When the reaction SiCl(CH<sub>3</sub>)<sub>2</sub>(N(CH<sub>3</sub>)<sub>2</sub>)(g) + HCl(g) → SiCl<sub>2</sub>(CH<sub>3</sub>)(N(CH<sub>3</sub>)<sub>2</sub>)(g) + CH<sub>4</sub>(g) is calculated with PBE0-D3(BJ)//ωB97X-D3(BJ) (remark: the same calculation in ωB97M-V missed its lab check on activation energies), the ΔH‡(298 K) relative to separated reactants on the singlet surface is 139.1 kJ/mol.
We ran RPBE//rev-vdW-DF2 on Si<sub>2</sub>H<sub>6</sub>* → 2 SiH<sub>3</sub>* on acac-precovered Rh(111) (1.9 acac/nm²) (1.57 nm² cell, acac: acetylacetonate) (remark: not checked against measurements; an adsorbed state may be short-lived; only a state on top of the layer, and a chemisorbed one may have been missed; it may split as it lands) and found that its ΔE<sub>r</sub> (each adsorbed species calculated separately) is -2.54 eV.
When a surface Ni atom (bonded to 4 Si, and to O of the adsorbate; 0.1 Å above the adsorbate-free surface's top heavy atom) beside intact adsorbed Si(OEt)4 on clean NiSi(010) slab (Miller indices referred to the Pnma cell with b shortest) (adsorbed at a surface density of 0.44 × 10¹⁴ per cm²) is calculated with r²SCAN ΔSCF on r²SCAN+rVV10 geometries (remark: its lab check passed, but had no case like this; the thin slab distorts; the surface is metastable, as it has a lower form), the nickel 2p3/2 core-electron binding energy shift (ΔCEBE) from the same level in the substrate is -0.84 eV, the Ni 2p3/2 core-level shift excluding final-state screening, relative to the same line of the substrate is -0.85 eV and the final-state (screening) contribution to the Ni 2p3/2 binding energy shift from the substrate line is 0.01 eV.
We ran r²SCAN with a full core hole on an O atom (neighbours In at 2.07 Å (which has 5 O), In at 2.08 Å (5 O), In at 2.22 Å (6 O)) in amorphous In<sub>2</sub>O<sub>3</sub> (pristine structure from quench run 7, 1 eV line broadening, absolute energy scale set by the measured peak of ZnO) (remark: not checked against measurements; a learned potential made the glass) and found that its O K-edge absorption cross section at the 1st of 2 peaks is 0.90 Mb and its σ<sub>abs</sub> at O K-edge peak 2 of 2 is 0.90 Mb.
When an O atom (bonded to 2 In and 2 Zn; 2.80 Å from the defect) at an O vacancy with one H 2.7 Å away (charge -1; as H on metal; the missing O was bonded to 1 In and 3 Zn; the metals nearest to the vacant site are Zn at 1.6 Å, Zn at 1.8 Å, In at 2.0 Å, Zn at 2.2 Å and Zn at 3.1 Å) in amorphous In-Ga-Zn oxide (In:Ga:Zn = 5:1:6) is calculated with HSE06 on r²SCAN geometries (remark: such values missed their lab check; a learned potential made the glass; it may ionize in a larger cell; metals trap two of the electrons, and in HSE06 such forms are almost never as stable as charge +1), the ¹⁷O quadrupole coupling constant (C_Q) is -3.30 MHz.
We ran transition-state theory with Eckart tunneling on ωB97M-V//ωB97X-D3(BJ) on the gas-phase conversion of WBr2F3 to WBrF4 via protonolysis by HF with release of HBr (remark: this method missed its lab check on rates; overstated, as the saddle lies below the reactants; strong spin-orbit coupling is left out) and found that its log₁₀[k<sub>∞</sub>(100 °C)/(cm³ molec⁻¹ s⁻¹)] is -11.5, its log₁₀[k<sub>∞</sub>(200 °C)/(cm³ molec⁻¹ s⁻¹)] is -12.0, its log₁₀[k<sub>∞</sub>(300 °C)/(cm³ molec⁻¹ s⁻¹)] is -12.2 and its log₁₀[k<sub>∞</sub>(400 °C)/(cm³ molec⁻¹ s⁻¹)] is -12.4.
We ran optB86b-vdW on r²SCAN geometries on vacancy-assisted In migration in Ti<sub>3</sub>SiC<sub>2</sub> (space group P6<sub>3</sub>/mmc, #194) (substitutional on the Si site, paired with V_Si) (remark: not checked against measurements) and found that its vacancy–solute binding energy, positive for attraction is -0.03 eV.
We ran HSE06 ΔSCF on a Hf atom (bonded to 5 O at 1.95 to 2.42 Å and 1 F at 2.17 Å; bonded to the added F; 0.7 Å into the amorphous HfO2 from the interface) at an O vacancy with added F (charge +1; 1.2 Å into the amorphous HfO2 from the interface) in a stack of amorphous HfO2 on amorphous SiO2 (remark: atoms' shifts narrowly missed their lab check; one small model of the interface; includes a wider rearrangement of the stack; the frozen core made Hf's shifts 21% too large in test molecules) and found that its Hf 4f chemical shift from the average binding energy in the bulk-like region of the amorphous HfO<sub>2</sub> in the absence of the defect is 0.54 eV.
When wurtzite AlN co-doped with Ca (16.7% of cation sites) and Ti (16.7% of cation sites) ((0001) film, -1% biaxial strain, Al<sub>32</sub>Ca<sub>8</sub>Ti<sub>8</sub>N<sub>48</sub> SQS cell, homogeneous polarization switching via the h-BN-like structure) is calculated with HSE06 on r²SCAN+rVV10 geometries (remark: not checked against measurements), the switching barrier E<sub>b</sub> is 405.3 meV per formula unit.
We ran r²SCAN+rVV10 on a gain peak (mostly the symmetric Ge-H stretch of GeH3 bonded to Ge) in the infrared difference spectrum (after less before, reacting groups only, field normal to the surface, 20 cm-1 line width) of the step GeH4(g) → GeH3* + H* (at the two atoms of one dimer (bare Ge and bare Ge)) on clean Ge(001)-(2×1) surface (2.6 nm² per periodic cell) (remark: not checked against measurements; the product may have lower forms) and found that its ΔI<sub>IR</sub> gained per cell (equal-height single line) is 32 km/mol.
We ran r²SCAN-D4/SMD//B3LYP-D4 on the aqueous cleavage of the Si-O bond of Si(OH)2-O in the ring Si(OH)2O(SiH2O)4 (a cluster model of SiO2) by HF with HCl (explicit solvation by 3 extra waters, 1 molar etchant in preassociated form, associative channel) (remark: this method missed its lab check; in ωB97M-V/SMD it lies below a neighboring minimum, so is no barrier from that side) and found that its Gibbs energy ΔG of transition state 2 (transfer of hydrogen) relative to the infinitely separated reactants at 25 °C is 34.7 kJ/mol.
When (Si, Ce)-codoped t-HfO<sub>2</sub> (P42/nmc) with dopants on 3.12% and 3.12% of cation sites, respectively (stress-free, Hf<sub>30</sub>SiCeO<sub>64</sub> SQS supercell, one configuration) is calculated with DFT (PBEsol) (remark: not checked against measurements; the tetragonal cell is distorted, and is tetragonal only on average), the mean optical dielectric constant is 5.16.
When an O vacancy with added N near the interface of amorphous SiO<sub>2</sub> on monolayer MoS<sub>2</sub> (z = 1.8 Å into amorphous SiO<sub>2</sub>, with z = 0 at interface 1) is calculated with HSE06+D3(BJ) (remark: one site in one model), the total spin magnetic moment (q = -1) is 0.00 μ_B, the length of the shortest bond formed by the N atom, with Si, charge state -1 is 1.637 angstrom and the IAO atomic charge of N for the defect in charge state -1 is -1.24 e.
When a C atom (bonded to 2 C and F) of intact adsorbed hexafluorobutadiene on clean β-Si<sub>3</sub>N<sub>4</sub>(0001) slab (adsorbed at a surface density of 0.67 × 10¹⁴ per cm²) is calculated with r²SCAN ΔSCF on r²SCAN+rVV10 geometries (remark: not checked against measurements; the surface is metastable, as it has a lower form; at best metastable, as a reacted form is lower; less sure, as electrons probably drifted into a level that the hole pulls down), the C 1s BE shift referenced to C bonded to 2 C and F in gas-phase C<sub>4</sub>F<sub>6</sub> is -0.61 eV and the final-state (screening) part of the C 1s shift (relative to C bonded to 2 C and F in gaseous C4F6) is -1.91 eV.
When the aqueous-phase attack of the H<sub>2</sub>PO<sub>4</sub>⁻ ion that cleaves the Si–N bond of Si(NH<sub>2</sub>)F<sub>2</sub>-N(SiH<sub>3</sub>)<sub>2</sub> (a cluster representing silicon nitride) (associative pathway, 3 additional explicit waters, etchant concentration 1 mol/L) is calculated with PBE0-D3(BJ)/SMD//B3LYP-D4 (remark: this method missed its lab check; rough, as its top isn't a saddle; ωB97M-V's Si-N barriers are far below those from measured etch rates), the Gibbs free energy of activation ΔG‡ at 25 °C for the greatest climb from the reactants or any previously reached minimum is 30.1 kJ/mol and the log₁₀(k<sub>TST</sub>/s⁻¹) per bond (25 °C, [etchant] = 1 M) is 7.5.
We ran rev-vdW-DF2 on r²SCAN+rVV10 geometries on the reaction Si-O + H2S → Si-SH + H-O of one molecule with one Si-O bond in organosilica glass (SiCOH) with Si:CH3 = 3:1 (model composition Si<sub>30</sub>C<sub>10</sub>O<sub>55</sub>H<sub>30</sub>) (lowest of all such bonds tested) (remark: barely checked against measurements; the glass is a bond-switching model; probably about 0.2 eV too low, to judge by coupled cluster on molecules) and found that its transition state energy E<sub>TS</sub> (referenced to the free gas and pristine glass) is 1.11 eV.
We ran LAK on r²SCAN geometries on Si<sub>3</sub>Ge (P-4m2) doped to a level of 1.9×10²⁰/cm³ by replacing 0.521% of its Si with P (ordered-alloy host, neutral dopant superlattice, 4 Si nearest neighbors, lattice fixed at the undoped r2SCAN value, -42m site, without SOC) (remark: not checked against measurements; another form is close in energy, and other methods may prefer it; the sampled k-points may miss some valleys) and found that its ε<sub>F</sub> − ε<sub>c</sub> for the undoped host with a jellium background at matched electron concentration is 0.200 eV.
When a free-standing (010) film of 6 cation layers cut from polar orthorhombic (Pca21) HfO2 (polar axis c, 2×1 cell, bare, doped with 2 Gd for Hf and 1 O vacancy per 53 Å² cell, dopants in the second cation layer at the face with the higher vacuum level before doping) is calculated with one-shot HSE06 on r²SCAN+rVV10 orbitals and geometries (remark: the same calculation in r2SCAN+rVV10 missed its lab check; includes the doped film's leaving its phase with the dopants in the middle), the E<sub>seg</sub> relative to the slab center (negative favors segregation) is 0.011 eV per Gd.
We ran DFT (r2SCAN) on GaAs (F-43m) with Y on 1.56% of the Ga sites (3.4×10²⁰ cm⁻³) (periodic array of neutral dopants, at the undoped r2SCAN lattice, no spin-orbit coupling) (remark: not checked against measurements) and found that its rms electron–defect scattering matrix element of the dopant multiplied by supercell volume Ω, for q = 0.96 Å⁻¹ at 0.43 eV from the conduction band edge is 53 eV Å³.
When the mean spectrum of 8 random O atoms in non-crystalline Ga-Zn oxide of metal composition Ga:Zn = 1:1 (pristine structure from quench run 2, 1 eV line broadening, absolute energy scale set by the measured peak of ZnO) is calculated with r²SCAN with half a core hole (remark: such values missed their lab check; a learned potential made the glass), the O K-edge onset energy (σ = 0.25 Mb) is 532.27 eV, the center of mass of the O K-edge XAS spectrum between 528 and 548 eV is 539.12 eV, the position of the 1st of 2 absorption peaks at the O K edge is 534.7 eV and the hν at the 2nd of 2 O K-edge absorption maxima is 537.2 eV.
We ran HSE06 on r²SCAN+rVV10 geometries on centrosymmetric orthorhombic (Pbcn) HfO<sub>2</sub> with Sr dopants on 3.12% and Mo dopants on 3.12% of the metal sites (stress-free, Hf<sub>30</sub>SrMoO<sub>64</sub> SQS supercell, one configuration) (remark: not checked against measurements) and found that its theoretical bandgap (counting any defect levels) is 3.65 eV.
When I trapped at a vacancy of N in TaN (space group P-6m2) (I next to 6 Ta and 8 N, including the vacancy's formation, I taken from I2 gas, removed N referred to the pure element) is calculated with RPBE on rescaled r²SCAN geometries (remark: not checked against measurements; the small cell strains the trapped impurity, raising its energy), the E<sub>sol</sub> (no ZPE) is 11.91 eV and the dissolution energy with r2SCAN zero-point correction is 11.96 eV.
We ran PBEsol on r²SCAN+rVV10 geometries on a shorted capacitor of polar (Pca21) Hf0.5Zr0.5O2 (001) between Ti-ended TiN(111) electrodes (8 cation planes thick, ordered alloy, rock-salt TiN strained to fit the film, abrupt single-domain model, polarization counted from cubic fluorite, with Y in place of all the outermost cations and 1/2 O removed for each outermost cation at its top interface, at the bottom electrode) (remark: the same calculation in r2SCAN+rVV10 missed its lab check; includes any change in the interface's bonding) and found that its ΔΦ<sub>B</sub> for electrons (P away from electrode − P toward electrode) is 0.39 eV.
When an O atom (bonded to 1 In, 1 Ga and 1 Zn; 2.65 Å from the defect) at an O vacancy holding one H (charge +1; as H on metal; the missing O was bonded to 2 In, 1 Ga and 1 Zn; nearest metals Ga at 1.6 Å, Zn at 2.1 Å, In at 2.4 Å, In at 2.5 Å and Ga at 3.2 Å) in amorphous phase of In-Ga-Zn-O with 4:1:1 cation stoichiometry is calculated with DFT (r2SCAN) (remark: not checked against measurements; a learned potential made the glass; without the cell's charged background, about 0.2 eV higher per unit of positive charge; with the core hole its sign may differ), the initial-state oxygen 1s core-electron binding energy minus its mean value in the film without defects is 0.21 eV and the O 1s BE shift (initial state only, same atom, defective minus pristine) is 0.36 eV.